Calculated properties

With HSE06-D3(BJ)//r²SCAN+rVV10, we obtain for the reaction O-H* + SnBr4 → O-SnBr3* + HBr (first ligand exchange) on hydroxylated rutile SnO2(110), with 4.7 terminal OH and 4.7 bridging OH per nm² (1.29 nm² cell) (remark: not checked against measurements; sensitive to the slab's thickness) an adsorption energy before reaction (negative if bound) of -0.86 eV, a reaction energy (from the separated reactants to the separated products) of 0.04 eV, a reaction energy (from the separated reactants to the adsorbed products, before desorption) of -0.38 eV and a desorption energy of the gaseous product of 0.42 eV. Calculations on gaseous Sc(allyl)3 (name: tris(allyl)scandium) with G0W0@ωB97X-D3(BJ)//ωB97X-D3(BJ) (remark: not checked against measurements) yield a binding energy of occupied level 1 (counted from the highest, with levels of like energy grouped) of 7.7 eV, a binding energy of occupied level 2 (counted from the highest, with levels of like energy grouped) of 7.8 eV, a binding energy of occupied level 3 (counted from the highest, with levels of like energy grouped) of 8.0 eV, a binding energy of occupied level 4 (counted from the highest, with levels of like energy grouped) of 11.0 eV, a binding energy of occupied level 5 (counted from the highest, with levels of like energy grouped) of 12.2 eV and a binding energy of occupied level 6 (counted from the highest, with levels of like energy grouped) of 12.8 eV.